orthorhombic Ga1 Sn1 Sr2 in No. 38 | r²SCAN | total magnetic moment per atom 0.00 μ_B/atom